We ran PET-OMAD-S (machine-learned potential) on PbZnSe2 [Pmn21] and found that its E_form is -0.51 eV per atom.
We ran hybrid DFT (HSE06) on In₃ScZn₂O₈ [R-3m, no. 166] and found that its E_form is -1.94 eV per atom.
We ran r2SCAN+SOC on Al₇P₄SbAs₂ [P1, no. 1] and found that its E_form is -0.62 eV per atom.
When IrCo₃Nb₄ [I4/mmm, no. 139] is calculated with DFT (r2SCAN), the E_form is -0.08 eV per atom.
When AlAgCo₂ [P3m1, no. 156] is calculated with DFT (PBEsol), the E_form is 0.09 eV per atom.
When Sn₂MgS₃ [Immm, no. 71] is calculated with DFT (r2SCAN), the E_form is -0.76 eV per atom.
When CsYBiH [P3m1] is calculated with DFT (r2SCAN), the E_form is -0.61 eV per atom.
We ran hybrid DFT (HSE06) on ScAsS₂ [P1, no. 1] and found that its E_form is -1.33 eV per atom.